DFT results

Neutral cadmium on the zinc site (Cd(Zn)) (site 3 of 5) in MgCdZn5O7 in R3m, rhombohedral (42-atom host supercell, chemical potentials taken from the elemental phases) was studied in r2SCAN meta-GGA, where its defect formation energy equals 1.08 eV.

A neutral Ge interstitial in GeSi7 in P-4m2 (64-atom cell, Ge-rich) was studied in optB88-vdW (remark: doubtful: it includes the strain energy of another functional's geometry), where its defect formation energy equals 4.15 eV.